[rev-vdW-DF2] solid Zr(C15H27N2)(C7H7) (C15H27N2 has SMILES CC(C)(C)c1nc(C(C)(C)C)c(C(C)(C)C)[n-]1, C7H7 has SMILES C1=CC=C[CH-]C=C1), molecular solid, space group: P21/c, formula units per primitive cell: 4 (remark: this method missed its lab check on differences between like compounds; this functional's sublimation energies depend on the pseudopotentials): static sublimation energy (no vibrations) = 127.6 kJ/mol, sublimation enthalpy at 298 K (estimated as the static energy minus 2RT) = 122.7 kJ/mol, energy to separate the crystal into unrelaxed molecules = 131.0 kJ/mol, energy change of a free molecule on relaxing from its shape in the crystal = -3.4 kJ/mol
[RPBE on r²SCAN geometries] Ni₂Si (dinickel silicide) (space group #62), migration of the Ge interstitial, short axis b, intermediate axis a, long axis c (remark: not checked against measurements): migration barrier (along [010]) = 0.94 eV, migration barrier (in all three dimensions) = 1.15 eV, solution energy at the highest saddle (against bulk Ge) = 4.82 eV, energy of the true interstitial above the lowest form, where it takes a host atom's site = 0.42 eV, migration barrier as a true interstitial, never resting on a host atom's site = 0.52 eV
[PBEsol on HSE06 geometries] hafnon (hafnium(IV) silicate), Sc_Hf, charge 0, spin 1/2, about C1 symmetry, nucleus: Sc with 8 O at 2.08 to 2.71 Å, part of the defect, 2.71 Å from the atom with the most spin (remark: a lower, rearranged state exists): net spin on the atom (in its Voronoi cell) = -0.001 electrons
[ωB97M-V/SMD//B3LYP-D4] first transition state (TS1) in the aqueous reaction of F⁻ with Si(GeH₃)(OH)₂-GeH₃ (SiGe model cluster, Si-Ge scission), no further explicit waters, etchant at 1 mol/L, associative path; at this point: Si-F forms: Si-Ge Wiberg bond order (bond to the leaving group) = 0.89, intrinsic atomic orbital charge on the central Si = 1.20 e, intrinsic atomic orbital charge on the leaving Ge = 0.14 e, Si-F Wiberg bond order (forming bond) = 0.14
[r²SCAN+rVV10 on r²SCAN geometries] rearranged form of fluorinated wurtzite ZnO(10-10), with F, recoil ejection of ZnF from the surface, kick along the outward normal to the group ZnF as a whole with ligands that it shared with its neighbours, which has 3 Zn-F, 1 Zn-O and 1 F-Zn bonds to the surface and whose Zn lies 1.34 Å below the highest atom, 1.34 nm² cell at 0 K (remark: not checked against measurements): frozen-atom removal energy (to take neutral ZnF far away with every atom frozen) = 8.17 eV
[r²SCAN with HSE06 band edges] ZrSiO4 (space group I41/amd), Re on Zr's site, in the growth that favours it most, with chemical potentials relative to the elements of 0 eV for Re and -6.55 eV for Zr (remark: not checked against measurements): formation energy with Fermi level at valence band top (charge +3) = -3.40 eV, formation energy with Fermi level at valence band top (charge +2) = -2.34 eV, formation energy with Fermi level at valence band top (charge +1) = -0.22 eV, formation energy with Fermi level at valence band top (charge 0) = 2.94 eV, formation energy with Fermi level at valence band top (charge -1) = 7.84 eV, formation energy with Fermi level at valence band top (charge -2) = 13.50 eV
[ωB97M-V//ωB97X-D3(BJ)] gas-phase ion-pair formation e⁻ + Si(OMe)3(dmae) → Si(OMe)2(dmae)⁺ + OCH3⁻ + e⁻, dmae: 2-dimethylaminoethoxo (remark: not checked against measurements): thermochemical threshold energy at 0 K = 7.47 eV
[TASK] gallium on the arsenic site near the Al₂O₃/In₀.₅Ga₀.₅As(110) interface, interface 1 (Al₂O₃ on the upper (110) face of In₀.₅Ga₀.₅As), 5.1 Å into In₀.₅Ga₀.₅As, bonded to 2 Ga + 2 In (remark: one site in one model; the same calculation in HSE06 missed its lab check): effective correlation energy U (charge +1) = 0.27 eV, effective correlation energy U (charge 0) = 0.42 eV, effective correlation energy U (charge -1) = 0.42 eV
[r2SCAN meta-GGA] amorphous gallium zinc oxide with an atomic Ga:Zn ratio of 1:1, Zn atom (bonded to 4 O; 2.68 Å from the defect) at interstitial H (charge +1; as a hydroxyl; nearest metals Zn at 2.4 Å, Zn at 2.4 Å, Zn at 2.4 Å, Zn at 2.7 Å and Ga at 2.7 Å) (remark: such values missed their lab check; a learned potential made the glass): quadrupole coupling C_Q of ⁶⁷Zn = -27.8 MHz, field-gradient asymmetry η = 0.88
[r²SCAN ΔSCF on r²SCAN+rVV10 geometries] hydroxylated α-Al2O3(1-102), with 4.1 terminal OH and 4.1 bridging OH per nm², C atom (bonded to H and 2 C; 3.2 Å above the adsorbate-free surface's top heavy atom) of intact adsorbed pyridine, coverage 0.82 per nm²: core-level C 1s binding energy (from the vacuum level of the adsorbate-free surface, calibrated to one measured line) = 290.61 eV
[r²SCAN with semicore states] amorphous indium zinc oxide with an atomic In:Zn ratio of 2:1, In atom (bonded to 6 O at 2.08 to 2.37 Å), sample 7, generated by quenching, no defect introduced (remark: such values missed their lab check, which had only other elements; a learned potential made the glass): quadrupole coupling C_Q of ¹¹⁵In = -262 MHz
[r²SCAN molecular dynamics] (110)-oriented molybdenum with 4.8 × 10¹⁴ chlorine atoms/cm² added to its bare surface, recoil ejection of MoCl2 from the surface, outward-normal kick to the whole MoCl₂ group incl. shared ligands, 10 Mo-Mo and 4 Cl-Mo bonds to the surface, Mo 1.82 Å below the highest atom, 0.84 nm² cell, 0 K, single trajectory at 9.885 eV recoil: rise of the MoCl2 (at 16.05 fs) = 0.530 Å, rise of the MoCl2 (at 33.48 fs) = 1.02 Å, rise of the MoCl2 (at 55.82 fs) = 1.56 Å, rise of the MoCl2 (at 77.63 fs) = 2.00 Å, rise of the MoCl2 (at 108.65 fs) = 2.52 Å, rise of the MoCl2 (at 148.84 fs) = 3.04 Å
[rev-vdW-DF2//r²SCAN+rVV10] I-terminated Si(100)-(2×1) (one I per dimer atom), etch step F2(g) → F (on a further I) + F (on a further I), with none of the surface's bonds parted, and I-I formed (the first reaction of F2 near the Si-Si dimer bond of (*Si)2(*SiI)SiI), lateral cell size: 1.18 nm² (remark: not checked against measurements; includes the strain of a crowded layer): reaction energy (from the separated reactants to the product) = -1.72 eV
[r²SCAN on HSE06 geometries] monoclinic hafnium(IV) oxide (space group #14), C_O-Nb_Hf associate, charge +2, spin 1/2, on the O site with 3 Hf at a mean 2.08 Å, about C1 symmetry, nucleus: O with 1 C at 1.40 Å, 1 Nb at 2.19 Å and 2 Hf at 2.23 to 2.24 Å, 1.4 Å from the atom with the most spin (remark: in a test radical the isotropic part was over 25% off the all-electron value): isotropic ¹⁷O hyperfine coupling a = -20.4 MHz, axial ¹⁷O hyperfine coupling b (A∥ = a + 2b) = -11.9 MHz
[rev-vdW-DF2] substitutional In replacing one N atom at a depth of 0.8 Å beneath the N-terminated ε-TaN(10-11) surface, In moves off-site on relaxation (remark: this method missed its lab check on pure metals): substitution energy (In taken from gaseous InH3 minus 3/2 H2, N returned to gaseous NH3 minus 3/2 H2) = -0.55 eV
[r²SCAN + T-matrix and Boltzmann transport] B3 aluminum monophosphide, La_Al, neutral point defects, number density 1·10²⁰ cm⁻³ (remark: this method missed its lab check): reduction of the lattice thermal conductivity at 300 K = 64 %, added thermal resistivity at 300 K = 17 m K/kW
[LAK on r²SCAN geometries] amorphous oxide with a metal composition of In:Ga:Zn = 1:3:6, O atom (bonded to 1 In and 2 Zn; 3.17 Å from the defect) at interstitial H (charge -1; as a hydroxyl; nearest metals Zn at 2.6 Å, Zn at 2.7 Å, Zn at 2.9 Å, Ga at 3.0 Å and In at 3.2 Å) (remark: such values missed their lab check; a learned potential made the glass; it may ionize in a larger cell; metals trap two of the electrons, and in HSE06 such forms are almost never as stable as charge +1): quadrupole coupling C_Q of ¹⁷O = 4.26 MHz
[ωB97X-D3(BJ)] transition state of the gas-phase reaction Mo(cyclo[CH2CHCHCHCHCHCH])(CO)2 + Si(NH2)(OSiH3)3 → MoH(NHSi(OSiH3)3)(cyclo[CH2CHCHCHCHCHCH])(CO)2, singlet path; second reactant: a molecular model of an amino group on oxide; surface modeled: silicon oxynitride: magnitude of the imaginary frequency = 982 cm-1, C-H distance (additional bond between the two reactants) = 1.61 Å, C-H Mayer bond order (additional bond between the two reactants) = 0.23, total Hirshfeld charge on the first reactant's atoms = 0.26 e
[rev-vdW-DF2 on r²SCAN+rVV10 geometries] amorphous Ga2O3, reaction Ga-O + HCl → Ga-Cl + H-O of one molecule with one Ga-O bond, at one 2.03 Å bond picked for a low transition state, with the attacked Ga bonded to 5 O, and the leaving O to 4 Ga at angles of 92°, 94° and 138° to the bond (remark: the same calculation in r2SCAN+rVV10 missed its lab check on reaction energies; a learned potential made the glass; other bonds change too; the search is unsure in glasses with a metal; the molecule splits at another bond first): reaction energy (from the free gas and the empty glass, negative if favourable) = 0.03 eV
[r²SCAN+rVV10] a-SiC:H (42 at.% H, Si₄₀C₄₄H₆₀), reaction Si-Si + H2S → Si-SH + H-Si of one molecule with one Si-Si bond, at one 2.39 Å bond picked for a low product, with the attacked Si bonded to 2 C and 2 Si, and the leaving Si to 1 H, 2 C and 1 Si at angles of 98°, 116° and 116° to the bond (remark: the glass is a bond-switching model): zero-point correction to the energy of the molecule beside the bond before it reacts (relative to the free gas and the empty glass) = 0.08 eV, zero-point correction to the reaction energy (from the free gas and the empty glass) = 0.11 eV
[r2SCAN meta-GGA] amorphous In-Ga oxide (In:Ga = 1:1), In atom (with a share of the trapped electrons; neighbours O at 2.11, 2.14, 2.28, 2.29 and 2.47 Å; nearest metal Ga at 2.69 Å; 2.0 Å from the defect) at an O vacancy holding one H (charge -1; as H on metal; the missing O was bonded to 3 In and 1 Ga; nearest metals Ga at 1.7 Å, In at 2.0 Å, In at 2.4 Å, In at 2.7 Å and In at 2.9 Å) (remark: such values missed their lab check, which had only other elements; a learned potential made the glass; the structure isn't a minimum in HSE06; it may ionize in a larger cell; metals trap two of the electrons, and in HSE06 such forms are almost never as stable as charge +1): quadrupole coupling C_Q of ¹¹⁵In = 299 MHz, field-gradient asymmetry η = 0.60
[ωB97M-V//ωB97X-D3(BJ)] protonolysis reaction Nb(CH₃O)Cl₄(g) + CH₃OH(g) → Nb(CH₃O)₂Cl₃(g) + HCl(g): Eckart tunneling factor at the highest transition state (100 °C) = 1, Eckart tunneling factor at the highest transition state (200 °C) = 1, Eckart tunneling factor at the highest transition state (300 °C) = 1, Eckart tunneling factor at the highest transition state (400 °C) = 1
[r2SCAN meta-GGA] Au on Si's site near the interface of pseudomorphic Si0.75Ge0.25 on Si(001), 2.0 Å into the Si from interface 1, at a site bonded to 4 Si (remark: one site in one model): effective correlation energy U (charge +2) = 0.02 eV, effective correlation energy U (charge +1) = 0.28 eV, effective correlation energy U (charge 0) = 0.27 eV, effective correlation energy U (charge -1) = 0.45 eV
[r²SCAN on HSE06 geometries] rutile germanium(IV) oxide (space group #136), As_Ge-Hᵢ associate, charge +1, spin 1/2, about C1 symmetry, nucleus: Ge with 6 O at 1.85 to 1.91 Å, 3.41 Å from the atom with the most spin (remark: this charge is never the stable one): quadrupole coupling eQVzz/h of ⁷³Ge = 15.8 MHz, net spin on the atom (in its Voronoi cell) = 0.006 electrons